First-principles data

| Formula | Space group | Case | Method | Remark | Result |
|---|---|---|---|---|---|
| AlPd6Ta | P4/mmm | neutral tantalum antisite on the aluminum site, 32-atom cell | LDA | - | near-Fermi-level density of states (DOS, window half-width ≈ 0.4 eV) 0.550 states/eV per atom |
| ordered BeGe0.5Si0.5P2 | I-4 | - | MACE-MPA-0+D3(BJ) (machine-learned potential) | - | enthalpy of formation -0.3 eV per atom |
| CdLiRb2F6 | Fm-3m | - | mBEEF | doubtful: the average over energy may be far from the value at the Fermi level itself, and can even change the other way | near-Fermi-level density of states (DOS, window half-width ≈ 0.4 eV) 0.560 states/eV per atom |
| BaCaCdPAs | Cmc21 | (010) surface, 8.6 Å film | r²SCAN | - | surface formation energy 0.8 J/m^2 |